Calculated properties

Crystal & System & Theory & Result \\
\hline
gaseous AlF3⁺ & doublet, cation of: aluminium trifluoride & ωB97X-D3(BJ) & minimum Al–F distance between central atom and ligand 1.593 Å; longest center-to-ligand Al–F distance 1.707 Å; min ∠F-Al-F 73 degrees; maximum F-Al-F angle 144 degrees \\
gaseous AlF3(C2H4)⁺ & doublet, in loosely held pieces, cation of: (ethylene)trifluoroaluminium & ωB97X-D3(BJ) & shortest d(Al–F) 1.614 Å; shortest d(Al–C) 3.426 Å \\